[rev-vdW-DF2] MoF adsorbed on Mo(110) precovered with 6.2 O per nm², 1.12 nm² cell: d_min(Mo_ads-Mo_surf) = 2.44 Å, intramolecular Mo–F bond length of the adsorbed species = 1.87 Å